| Compound | Symmetry | Case | Method | Remark | Result |
|---|---|---|---|---|---|
| β-Ga2O3 | C2/m, no. 12 | S_O–S_O, charge +1, spin 1/2, on the O site with 3 Ga at a mean 1.91 Å and the O site with 3 Ga at a mean 1.91 Å, about Ci symmetry, nucleus: S with 3 Ga at 2.22 to 2.36 Å and 1 S at 2.44 Å, part of the defect and with the most spin, mean of 2 alike | r2SCAN on HSE06 geometries | this charge is never the stable one | e²Qq/h of ³³S -19.1 MHz; spin density integrated over the atom's Voronoi cell 0.363 electrons |
| Ir(CH2CHCH2)(CO)3 on H/Ir(211) at an H precoverage of 5.5 atoms/nm² | - | 1.82 nm² surface supercell | rev-vdW-DF2 | an adsorbed state may be short-lived; it may split as it lands | shortest iridium-iridium bond from adsorbate to surface 2.65 Å; closest C(ads)–Ir(surf) contact 1.97 Å; largest C-C bond length inside the adsorbate 1.49 Å |
| SiO2/Al0.25Ga0.75N (polar faces) | - | N atom (bonded to 1 Al at 1.80 Å and 3 Ga at 1.90 to 1.96 Å; 1.9 Å from the defect's centre; 1.6 Å into the Al0.25Ga0.75N from the interface at the metal face (0001) of Al0.25Ga0.75N) at a Ga dangling bond (backed by three N) (charge +1; 0.7 Å into the Al0.25Ga0.75N from the interface at the metal face (0001) of Al0.25Ga0.75N) in a stack | r2SCAN ΔSCF on HSE06 geometries | atoms' shifts narrowly missed their lab check; one small model of the interface | N 1s XPS peak shift towards higher binding energy from the mean peak position inside defect-free Al0.25Ga0.75N 0.33 eV |
| rearranged form of bare monoclinic HfO2(001), then modified (added HCl: 5.7 per nm²) | - | recoil ejection of HfCl from the surface, kick along the outward normal to the group HfCl as a whole, which has 5 Hf-O and 1 Hf-Cl bonds to the surface and whose Hf lies 2.21 Å below the highest atom, 1.06 nm² cell at 0 K | r²SCAN | not checked against measurements | frozen-geometry removal energy E_rem of neutral HfCl 20.43 eV |
| the gas-phase dissociative electron attachment e⁻ + Ru(PF3)5 → Ru(PF3)4⁻ + PF3 | - | - | B2GP-PLYP-D3(BJ)//ωB97X-D3(BJ) | not checked against measurements | thermochemical threshold at 0 K -0.95 eV |
| the reaction Ti(C6H6)* → Ti* + C6H6* on Si/Ti-terminated Ti5Si3(0001) | - | - | harmonic transition-state theory on r2SCAN+rVV10//rev-vdW-DF2 | the same calculation in rev-vdW-DF2 missed its lab check on barriers; run without spin, with rev-vdW-DF2's change with spin added; the program warned about an electronic state | log10 k_fwd (s⁻¹) at 200 °C 1.2; log10 k_fwd (s⁻¹) at 300 °C 3.3; log10 k_fwd (s⁻¹) at 400 °C 4.7; 300 °C reverse rate constant per site at unit coverages, log10(k/s⁻¹) 7.4 |
| amorphous In-Ga oxide (In:Ga = 1:5) | - | In atom (bonded to 5 O at 2.05 to 2.21 Å), defect-free, quenched sample 8 | HSE06 on r2SCAN geometries | such values missed their lab check, which had only other elements; a learned potential made the glass | ¹¹⁵In quadrupolar coupling constant C_Q 265 MHz |
| clean Ru(0001) surface after addition of 7.9 Cl/nm² | - | recoil ejection of RuCl from the surface, kick along the outward normal to the group fragment of 1 Ru and 1 Cl as a whole with ligands that it shared with its neighbours, which has 9 Ru-Ru, 2 Ru-Cl and 2 Cl-Ru bonds to the surface and whose Ru lies 2.09 Å below the highest atom, 0.76 nm² cell at 0 K, one trajectory after a recoil of 10.08 eV | r2SCAN molecular dynamics | - | kinetic energy of the fragment of 1 Ru and 1 Cl along the normal (at 14.89 fs) 9.01 eV; kinetic energy of the fragment of 1 Ru and 1 Cl along the normal (at 29.95 fs) 7.38 eV; kinetic energy of the fragment of 1 Ru and 1 Cl along the normal (at 46.34 fs) 5.78 eV; kinetic energy of the fragment of 1 Ru and 1 Cl along the normal (at 64.26 fs) 4.81 eV; kinetic energy of the fragment of 1 Ru and 1 Cl along the normal (at 82.29 fs) 4.18 eV; kinetic energy of the fragment of 1 Ru and 1 Cl along the normal (at 105.19 fs) 3.46 eV |
| single P adatom on bare CoSi2(111), ending in a Si-Co-Si trilayer | - | - | r2SCAN+rVV10 | - | closest Co separation at the diffusion saddle point (lowest-barrier hop) 2.21 Å; height above the topmost atom of the clean surface at the saddle point of the lowest-barrier hop 1.32 Å; Bader charge in the transition state (TS) of the easiest hop -0.54 e; absolute Hirshfeld spin moment of the adatom at the saddle point of the easiest hop 0.00 μB |
| Cu self-diffusion along the coincidence interface of Cu(111) with N-terminated TiN(111) | - | commensurate 4:3 interface supercell, rotated 30°, TiN strained -2.4%/-2.4% | PBEsol | the same calculation in r2SCAN missed its lab check; an idealized interface | activation energy for diffusion along [-101] (including any defect formation energy) 1.02 eV; activation energy for diffusion along [1-21] (including any defect formation energy) 1.02 eV |
| gas-phase ligand exchange MoOCl4 + Al(N(CH3)2)3 → MoO(N(CH3)2)Cl3 + Al(N(CH3)2)2Cl | - | - | transition-state theory with Eckart tunneling on PBE0-D3(BJ)//ωB97X-D3(BJ) (ωB97X-V for some structures) | not checked against measurements; in ωB97M-V at 300 °C it's limited by collisions, so only an upper bound; overstated, as the saddle lies below the reactants | log10(k_∞/cm³ molecule⁻¹ s⁻¹) at 100 °C -9.7; log10(k_∞/cm³ molecule⁻¹ s⁻¹) at 200 °C -9.6; log10(k_∞/cm³ molecule⁻¹ s⁻¹) at 300 °C -9.6; log10(k_∞/cm³ molecule⁻¹ s⁻¹) at 400 °C -10.0 |
| TS2 of H2O attack on the Si–N bond in aqueous solution, Si(OH)3–NHSiH3 Si3N4 model cluster | - | 6 further explicit waters, in pure water, associative path; at this point: Si-N breaks | B3LYP-D4/C-PCM | - | distance between the central Si and the leaving N 2.431 Å; imaginary frequency magnitude 187 1/cm |
| gaseous Ir(MeCp)2 | - | name: bis(methylcyclopentadienyl)iridium | G0W0@ωB97X-D3(BJ)//ωB97X-D3(BJ) | not checked against measurements | ionisation energy of occupied level 13, counted from the highest, degenerate levels grouped 10.5 eV; ionisation energy of occupied level 14, counted from the highest, degenerate levels grouped 12.1 eV; ionisation energy of occupied level 15, counted from the highest, degenerate levels grouped 12.3 eV; ionisation energy of occupied level 16, counted from the highest, degenerate levels grouped 12.7 eV; ionisation energy of occupied level 17, counted from the highest, degenerate levels grouped 13.2 eV; ionisation energy of occupied level 18, counted from the highest, degenerate levels grouped 13.5 eV |
| amorphous indium-zinc oxide (1:2 In:Zn) | - | O atom (neighbours Zn at 1.94 Å (which has 4 O), Zn at 2.05 Å (5 O), In at 2.18 Å (5 O), In at 2.24 Å (6 O)), melt-quench model no. 5, without defects, 1 eV smearing, energy calibration from the experimental ZnO peak position | LAK with a full core hole on r2SCAN geometries | such values missed their lab check; a learned potential made the glass | O K-edge onset energy (σ = 0.25 Mb) 531.77 eV; center of mass of the O K-edge XAS spectrum between 528 and 548 eV 538.21 eV; photon energy of the 1st of 3 absorption maxima at the oxygen K edge 534.0 eV; energy of the 2nd of 3 maxima in the oxygen K-edge X-ray absorption spectrum 538.1 eV; oxygen K-edge NEXAFS peak position (3rd peak out of 3) 543.9 eV |
| the reaction TiI4* → TiI3* + I* on Al-terminated Al3Ti(110) precovered with 3.6 CH3CH(CH2)CH3 per nm² | - | 1.4 nm² cell | RPBE//rev-vdW-DF2 | any barrier to entering the layer is left out | transition-state level on the energy profile, with the gas-phase reactant as zero 1.66 eV |
| surface step Rh(acac)(CO)2* → Rh(acac)(CO)* + CO* on Zn-precovered Rh(111) (15.9 Zn/nm²) | - | 1.57 nm² cell, acac: acetylacetonate | RPBE//rev-vdW-DF2 | - | transition-state level on the energy profile, with the gas-phase reactant as zero 1.38 eV |